antiperovskite Ba3SnO (space group Pm-3m) | r2SCAN+rVV10 | states at the Fermi level 0.023 per eV per atom
PdAg3Cl8 (space group R-3m, No. 166) | r2SCAN+rVV10 | states at the Fermi level 0.62 per eV per atom
TaH2 (space group Fm-3m, No. 225) | r2SCAN meta-GGA | states at the Fermi level 0.34 per eV per atom
RhLi4H6 (space group R-3c, No. 167) | r2SCAN meta-GGA | states at the Fermi level 0.19 per eV per atom
Au6Cu5Hf (space group Immm, No. 71) | r2SCAN meta-GGA | states at the Fermi level 0.29 per eV per atom
VHf2B6 (space group P6/mmm, No. 191) | r2SCAN meta-GGA | states at the Fermi level 0.21 per eV per atom
Pt3Ca (space group R-3m, No. 166) | r2SCAN meta-GGA | states at the Fermi level 0.52 per eV per atom
Pt2CaGe2 (space group C2/m, No. 12) | r2SCAN meta-GGA | states at the Fermi level 0.30 per eV per atom
Ni2ZrMg (space group P4/mmm, No. 123) | r2SCAN meta-GGA | states at the Fermi level 0.65 per eV per atom
FeMnCrSi (space group F-43m, No. 216) | r2SCAN meta-GGA | states at the Fermi level 0.90 per eV per atom
Ag2Au3Ga2 (space group C2/m) | r2SCAN meta-GGA | states at the Fermi level 0.26 per eV per atom
Zn2AuPd (space group Fm-3m, No. 225) | r2SCAN meta-GGA | states at the Fermi level 0.29 per eV per atom
Bi2TlSr3 (space group Immm, No. 71) | r2SCAN+rVV10 | states at the Fermi level 0.13 per eV per atom
RuMn3Nb2 (space group P6_3/mmc, No. 194) | r2SCAN meta-GGA | states at the Fermi level 0.81 per eV per atom
Mn2NiTe4 (space group Fd-3m, No. 227) | r2SCAN meta-GGA | states at the Fermi level 0.59 per eV per atom
CoY2Ge6 (space group Amm2, No. 38) | r2SCAN meta-GGA | states at the Fermi level 0.43 per eV per atom
Bi4Mg2CaSr (space group I4mm, No. 107) | r2SCAN+rVV10 | states at the Fermi level 0.22 per eV per atom
Y4PtInGe4 (space group C2/m) | r2SCAN meta-GGA | states at the Fermi level 0.39 per eV per atom
Ga2PtRh2 (space group P-3m1, No. 164) | r2SCAN meta-GGA | states at the Fermi level 0.42 per eV per atom
Zr4NbAl3 (space group C2/m) | r2SCAN meta-GGA | states at the Fermi level 0.77 per eV per atom
Pt2Ni8Ge (space group C2/m, No. 12) | r2SCAN meta-GGA | states at the Fermi level 1.00 per eV per atom
Pt5Sc4Sr (space group P4/mmm, No. 123) | r2SCAN meta-GGA | states at the Fermi level 0.48 per eV per atom
La3Pt2Zn2Si4 (space group Immm) | r2SCAN meta-GGA | states at the Fermi level 0.38 per eV per atom
HfMn6Si6 (space group P6/mmm) | r2SCAN meta-GGA | states at the Fermi level 0.21 per eV per atom
AuEr (space group Cmcm, No. 63) | r2SCAN meta-GGA | states at the Fermi level 0.65 per eV per atom
Mn3Se2S4 (space group P3m1, No. 156) | r2SCAN+rVV10 | states at the Fermi level 0.16 per eV per atom
RhNdSi2 (space group Cmcm, No. 63) | r2SCAN meta-GGA | states at the Fermi level 0.44 per eV per atom
AuPd5Se8 (space group F-43m, No. 216) | r2SCAN meta-GGA | states at the Fermi level 0.50 per eV per atom
Ir6YGe4 (space group P-6m2, No. 187) | r2SCAN meta-GGA | states at the Fermi level 0.32 per eV per atom
GaIn2Mg9 (space group P4/mmm, No. 123) | r2SCAN meta-GGA | states at the Fermi level 0.40 per eV per atom
ZrSc3O6 (space group P2_1/m, No. 11) | r2SCAN meta-GGA | states at the Fermi level 0.061 per eV per atom
Zn12Pd5La2 (space group R-3m, No. 166) | r2SCAN meta-GGA | states at the Fermi level 0.49 per eV per atom